Simulation summary

Task: estimate the LAK on r2SCAN geometries result for an O atom (neighbours Ga at 1.79 Å (which has 4 O), Ga at 1.80 Å (4 O); 2.88 Å from the defect) at an O vacancy holding one H (charge -1; as H on metal; the missing O was bonded to 1 In, 1 Ga and 1 Zn; nearest metals Zn at 2.0 Å, In at 2.1 Å, Ga at 2.2 Å, Ga at 2.6 Å and Ga at 2.9 Å) in non-crystalline InGaZnO4 (remark: such values missed their lab check; a learned potential made the glass; it may ionize in a larger cell; metals trap two of the electrons, and in HSE06 such forms are almost never as stable as charge +1).
Answer: ¹⁷O quadrupolar coupling constant C_Q -5.22 MHz and electric-field-gradient (EFG) asymmetry η 0.86